Computed values

| Crystal | Case | Method | Remark | QCC C_Q for Zn-67 [MHz] | Electric field gradient asymmetry parameter |
|---|---|---|---|---|---|
| low-density a-InGaZnO4 model with ρ = 5.24 g·cm⁻³ | Zn atom (bonded to 4 O at 1.96 to 2.02 Å), no defects, quench #4 | r²SCAN | such values missed their lab check; a learned potential made the glass; the sign means little, as η is near 1 | 14.0 | 0.90 |